Calculated properties

Q: What does HSE06 hybrid DFT give for Al at the Sn position (AlSn) in Sn<sub>2</sub>ZnMgAs<sub>4</sub> [No. 82] (site 2d at 0 0.5 0.75)?
A: The ε(-1/0) − E<sub>v</sub> is 0.02 eV and the E<sub>c</sub> − ε(-1/0) is 0.95 eV.

Task: estimate the r²SCAN+U result for a (111) slab of TiCr<sub>2</sub>La<sub>2</sub>BaO<sub>9</sub> [No. 65] (terminated by O (out of LaCrO), with a half-occupied layer of O, BaTi (out of BaTiO) and 2 O beneath, from the bulk band edges).
Answer: ionisation energy 4.53 eV

Task: estimate the r2SCAN meta-GGA result for the (110) surface of VNiP [Pnma] (ending in P over Ni).
Answer: outward relaxation of surface P atoms relative to the slab center -0.06 Å

Task: estimate the r2SCAN meta-GGA result for the (101) surface of Co2ZnGa [I4/mmm] (ending in half a plane of Zn over Co).
Answer: WF 4.23 eV

Task: estimate the r²SCAN+rVV10 with HSE06 band edges result for Li at the Sn position (LiSn) in α-tin(II) oxide [No. 129] (in the growth that favours it most).
Answer: formation energy with the Fermi level at midgap 0.45 eV

Q: What does r²SCAN with HSE06 band edges give for a Sm dopant on a Cu site in rhombohedral Zr₇Cu₄S₁₆ [R3m] (Wyck. 3a, frac. coords. 0 0 0.29, most defect-favoring growth limit) (remark: further charges may be stable)?
A: The energy of formation for net charge +2 with the electron chemical potential at the VBM is -1.82 eV, the energy of formation for net charge +1 with the electron chemical potential at the VBM is -0.76 eV and the energy of formation for net charge 0 with the electron chemical potential at the VBM is 0.32 eV.

Q: What does r2SCAN meta-GGA give for a (010) slab of CoCaN<sub>3</sub> [No. 12] (CoCaN3-terminated, with CoCaN3 beneath)?
A: The WF is 2.92 eV.

Q: What does r²SCAN+rVV10 with HSE06 band edges give for Li at the Cd position (LiCd) in Ga<sub>4</sub>CdSb<sub>4</sub>Se [No. 160]?
A: The ε(-1/0) − E<sub>v</sub> is 0.03 eV and the E<sub>c</sub> − ε(-1/0) is 0.77 eV.

Task: estimate the r2SCAN meta-GGA result for a (111) slab of GaFeNi<sub>2</sub> [No. 225] (terminated by a half-occupied layer of Ga, with Ni beneath).
Answer: E<sub>surf</sub> 2.03 J m-2

Task: estimate the r2SCAN meta-GGA result for a (31-2) slab of Ni<sub>8</sub>Co<sub>3</sub> [No. 12] (Ni8Co3-terminated, with Ni8Co3 beneath).
Answer: outward relaxation of surface Co atoms relative to the slab center -0.04 Å and outward relaxation of surface Ni atoms relative to the slab center -0.03 Å

Task: estimate the HSE06 hybrid DFT result for Li at the Hg position (LiHg) in HgAg<sub>2</sub>GeS<sub>4</sub> [No. 121].
Answer: ε(-1/0) − E<sub>v</sub> 0.05 eV and E<sub>c</sub> − ε(-1/0) 1.18 eV

Q: What does r²SCAN with HSE06 band edges give for Y at the Ca position (YCa) in calcium difluoride [No. 62]?
A: The photoluminescence linewidth at 300 K for recombination of a valence-band hole with the defect in charge state 0 is 0.86 eV.

Task: estimate the DD-RSH-CAM result for a Zn vacancy (VZn) in GaZn<sub>2</sub>O<sub>2</sub>N [No. 36] (remark: further charges may be stable).
Answer: ε(+1/+2) − E<sub>v</sub> 0.53 eV, E<sub>c</sub> − ε(+1/+2) 3.00 eV, ε(-1/+1) − E<sub>v</sub> 1.22 eV, E<sub>c</sub> − ε(-1/+1) 2.31 eV, ε(-2/-1) − E<sub>v</sub> 3.27 eV and E<sub>c</sub> − ε(-2/-1) 0.26 eV

Q: What does r²SCAN with HSE06 band edges give for O at the P position (OP) in chalcopyrite SnMgP<sub>2</sub>?
A: The zero-phonon energy for hole capture at a centre of charge -1 is 1.22 eV, the relaxation energy for hole capture in charge state -1 is 0.38 eV, the average phonon energy for hole capture in charge state -1 is 28 meV, the lower bound to the Huang-Rhys S factor for hole capture at a centre in charge state -1 is 13.5, the classical barrier ΔE<sub>b</sub> for non-radiative hole capture in the -1 charge state is 0.47 eV and the peak emission energy E<sub>em</sub> for hole capture at charge -1 (if radiative) is 0.84 eV.

Task: estimate the r²SCAN+rVV10 with HSE06 band edges result for F at the Br position (FBr) in C<sub>12</sub>H<sub>18</sub>Br<sub>4</sub> [No. 9] (site 4a at 0.28 0.33 0.79, in equilibrium with the phases into which the crystal would decompose) (remark: further charges may be stable).
Answer: energy of formation for net charge 0 with the electron chemical potential at the VBM 0.60 eV

Q: What does r²SCAN with HSE06 band edges give for an O vacancy (VO) in beta-tin(II) tetraborate (site 4b at 0.14 0.73 0.77, in the growth that favours it most) (remark: further charges may be stable)?
A: The energy of formation for net charge +2 with the electron chemical potential at the VBM is -1.48 eV, the energy of formation for net charge +1 with the electron chemical potential at the VBM is 1.33 eV and the energy of formation for net charge 0 with the electron chemical potential at the VBM is 3.08 eV.